## Cd2BeSeTe2 (space group Imm2)
r2SCAN results
volume: 29 Å³/atom

## intermetallic BaCaNi (space group P21/m), [100] axis strained by +2%, remaining dimensions unchanged
SevenNet-0 (machine-learned potential) results
remark: doubtful: it relaxed to a cell whose proportions differ from the given one's by over 8%
energy relative to the unstrained cell: 1.104 meV/atom
uniaxial stress, positive in tension: 0.497 GPa

## Fr2AgBiBr3Cl3 (space group Fmm2)
PBEsol results
electron effective mass: 0.32 m_e

## indium aluminum gallium selenide In2AlGaSe6 (space group P1)
PBEsol results
remark: doubtful
hole mass (harmonic mean over directions): 1.109 m_e